formula	symmetry	case	method	remark	formation enthalpy [eV per atom]
CsPbBr2Cl	P4/mmm	-	PBE	doubtful: it includes the strain energy of another functional's geometry	-1.5
LaBiPb2 intermetallic	P4/mmm	-	r2SCAN	-	-0.6
A15 Nb3Sb	-	-	LAK	-	-0.4
Si4Ge3C	P-43m	-	PET-MAD-S 1.6 (machine-learned potential)	-	0.2
Fe2Pt3Ni3 intermetallic	P4mm	-	vdW-DF-cx	doubtful: it includes the strain energy of another functional's geometry	-0.1
WMoS3Te	Pm	two-dimensional (2D) nanosheet, 1 layer	r²SCAN+D3(BJ)	-	-0.7
GeBiTe2	P2/m	-	PET-MAD-S 1.6 (machine-learned potential)	-	0.0
VSe2 (vanadium selenide)	P-3m1	-	PBE+D3(BJ)	-	-0.7
Ge4SeS3	R3m	-	rev-vdW-DF2	-	-0.3
TaNb2CN2	Immm	-	vdW-DF-cx	doubtful: it includes the strain energy of another functional's geometry	-1.0
trirutile-type Li2TiF6	-	-	PBEsol	doubtful: it includes the strain energy of another functional's geometry	-3.3
Y2Sc3Al2InN8	Pmm2	-	PBE	-	-1.2